First-principles data

DFT (r2SCAN) run on BaMg2Hf2O7 (space group I4/mmm) finished: electrons per atom (filled shells, Ba 5p) = 5.9, band centre from the valence band top (filled shells, Ba 5p) = -11.08 eV, electrons per atom (filled shells, Hf 5d) = 1.8, band centre from the valence band top (filled shells, Hf 5d) = -3.30 eV, electrons per atom (filled shells, O 2p) = 5.2, band centre from the valence band top (filled shells, O 2p) = -2.28 eV
r²SCAN+rVV10 run on RuBrF3 (space group Cmmm) finished: electrons per atom (filled shells, Ru 4d) = 5.9, band centre from the valence band top (filled shells, Ru 4d) = -3.05 eV, electrons per atom (filled shells, Br 4p) = 5.0, band centre from the valence band top (filled shells, Br 4p) = -2.85 eV, electrons per atom (filled shells, F 2p) = 5.5, band centre from the valence band top (filled shells, F 2p) = -4.03 eV
DFT (r2SCAN) run on AuIn3Sn (space group C2/m) finished: electrons per atom (filled shells, Sn 5s) = 1.6, band centre from the Fermi level (filled shells, Sn 5s) = -6.67 eV, electrons per atom (filled shells, Sn 5p) = 2.4, band centre from the Fermi level (filled shells, Sn 5p) = -2.99 eV
r²SCAN+U run on CrTi3V2(PO4)6 (space group R3) finished: electrons per atom (filled shells, P 3p) = 1.0, band centre from the valence band top (filled shells, P 3p) = -7.78 eV, electrons per atom (filled shells, O 2p) = 5.0, band centre from the valence band top (filled shells, O 2p) = -5.53 eV
r²SCAN+rVV10 run on KNa2SbI6 (space group R3) finished: electrons per atom (filled shells, K 3p) = 6.0, band centre from the valence band top (filled shells, K 3p) = -12.90 eV, electrons per atom (filled shells, Sb 5s) = 2.0, band centre from the valence band top (filled shells, Sb 5s) = -7.85 eV, electrons per atom (filled shells, Sb 5p) = 2.4, electrons per atom (filled shells, I 5p) = 5.5
r²SCAN+rVV10 run on KBiSe2 (space group R-3m) finished: electrons per atom (filled shells, K 3p) = 6.0, band centre from the valence band top (filled shells, K 3p) = -13.21 eV, electrons per atom (filled shells, Bi 6s) = 2.0, band centre from the valence band top (filled shells, Bi 6s) = -9.67 eV, electrons per atom (filled shells, Bi 6p) = 2.2, electrons per atom (filled shells, Se 4p) = 4.8
DFT (r2SCAN) run on NbSnSb (space group Fddd) finished: electrons per atom (filled shells, Nb 4d) = 4.5, band centre from the Fermi level (filled shells, Nb 4d) = -2.57 eV, electrons per atom (filled shells, Sn 5s) = 1.4, band centre from the Fermi level (filled shells, Sn 5s) = -7.57 eV, electrons per atom (filled shells, Sn 5p) = 2.5, band centre from the Fermi level (filled shells, Sn 5p) = -3.25 eV
r²SCAN+U run on Ba2PuO2(AsO4)2 (space group C2/m) finished: electrons per atom (filled shells, Ba 5p) = 5.9, band centre from the valence band top (filled shells, Ba 5p) = -10.14 eV, electrons per atom (filled shells, Pu 6d) = 1.6, band centre from the valence band top (filled shells, Pu 6d) = -3.49 eV, electrons per atom (filled shells, Pu 5f) = 4.8, band centre from the valence band top (filled shells, Pu 5f) = -1.65 eV
DFT (r2SCAN) run on Sc6Co2Pd (space group Immm) finished: electrons per atom (filled shells, Sc 3d) = 1.9, band centre from the Fermi level (filled shells, Sc 3d) = -1.49 eV, electrons per atom (filled shells, Co 3d) = 8.0, band centre from the Fermi level (filled shells, Co 3d) = -1.80 eV, electrons per atom (filled shells, Pd 4d) = 9.3, band centre from the Fermi level (filled shells, Pd 4d) = -3.66 eV
DFT (r2SCAN) run on YScNi2Sb2 (space group Pm) finished: electrons per atom (filled shells, Y 4d) = 2.3, band centre from the valence band top (filled shells, Y 4d) = -2.74 eV, electrons per atom (filled shells, Sc 3d) = 1.9, band centre from the valence band top (filled shells, Sc 3d) = -2.23 eV, electrons per atom (filled shells, Ni 3d) = 8.9, band centre from the valence band top (filled shells, Ni 3d) = -1.98 eV
r²SCAN+U run on LiZn2Mn3O8 (space group C2/m) finished: electrons per atom (filled shells, Zn 3d) = 9.9, band centre from the valence band top (filled shells, Zn 3d) = -5.57 eV, electrons per atom (filled shells, Mn 3d) = 4.8, band centre from the valence band top (filled shells, Mn 3d) = -4.61 eV, electrons per atom (filled shells, O 2p) = 5.1, band centre from the valence band top (filled shells, O 2p) = -3.93 eV
DFT (r2SCAN) run on Ni2AuSn (space group Pmmn) finished: electrons per atom (filled shells, Ni 3d) = 9.0, band centre from the Fermi level (filled shells, Ni 3d) = -1.59 eV, electrons per atom (filled shells, Au 5d) = 9.6, band centre from the Fermi level (filled shells, Au 5d) = -5.27 eV, electrons per atom (filled shells, Sn 5s) = 1.5, band centre from the Fermi level (filled shells, Sn 5s) = -8.54 eV
DFT (r2SCAN) run on Pd2ZnAl2 (space group P4/mbm) finished: electrons per atom (filled shells, Pd 4d) = 9.4, band centre from the Fermi level (filled shells, Pd 4d) = -4.29 eV, electrons per atom (filled shells, Zn 3d) = 10, band centre from the Fermi level (filled shells, Zn 3d) = -7.80 eV, electrons per atom (filled shells, Al 3p) = 2.4, band centre from the Fermi level (filled shells, Al 3p) = -4.05 eV
DFT (r2SCAN) run on Co2GaGe2 (space group C2/c) finished: electrons per atom (filled shells, Ge 4s) = 1.4, band centre from the Fermi level (filled shells, Ge 4s) = -9.11 eV, electrons per atom (filled shells, Ge 4p) = 2.8, band centre from the Fermi level (filled shells, Ge 4p) = -4.24 eV
r²SCAN+rVV10 run on KTlCaBr6 (space group P-31c) finished: electrons per atom (filled shells, K 3p) = 6.0, band centre from the valence band top (filled shells, K 3p) = -11.58 eV, electrons per atom (filled shells, Tl 6s) = 1.1, band centre from the valence band top (filled shells, Tl 6s) = -5.23 eV, electrons per atom (filled shells, Tl 6p) = 1.4, electrons per atom (filled shells, Br 4p) = 5.5
r²SCAN+U run on BiMn7O12 (space group Cm) finished: electrons per atom (filled shells, O 2p) = 5.1, band centre from the Fermi level (filled shells, O 2p) = -4.42 eV